Calculated properties

- bare (110)-oriented Mo, band of the antisymmetric C-H stretch of CH3 bonded to Al and Mo (one mode per cell) at the reacting site after the step AlHMe2 → AlMe2* + H*, cell covering 1.1 square nanometres: PBEsol (remark: such values missed their lab check in r2SCAN+rVV10; the product may have lower forms) ω_harm 3031 1/cm
- bare (110)-oriented W, band of the up-and-down vibration of H bonded to three W (mixed with the in-plane vibration of H bonded to three W; one mode per cell) at the reacting site after the step aniline → NHPh* + H* (aniline dissociates at a bond to H), cell covering 1.1 square nanometres: rev-vdW-DF2 (remark: such values missed their lab check in r2SCAN+rVV10; the product may have lower forms) ω_harm 1352 1/cm
- B3 AlAs, H in an interstitial position paired with a substitutional C impurity at the As site (Hᵢ–C_As), charge -2, C2v symmetry, local vibrational mode: the 8th highest of 14, mostly of atoms other than the defect's H and C, in a phonon gap: r2SCAN (remark: its lab check passed, but had no case like this) harmonic vibrational wavenumber 308 1/cm
- amorphous SiO₂ surface model (OH coverage = 4.1 nm⁻²), band of the Si-N stretch of N bonded to two C and Si (mixed with the skeletal bend at Si bonded to two C, N and O; skeletal bend at N bonded to two C and Si; one mode per cell) at the reacting site after the step O-H* + SiMe3(NC4H8) → O-SiMe2(NC4H8)* + CH4, cell covering 1.5 square nanometres: rev-vdW-DF2 (remark: such values missed their lab check in r2SCAN+rVV10; one small patch, and a learned potential made the glass; the product may have lower forms; less sure, as it couples to atoms that were held) ω_harm 465 1/cm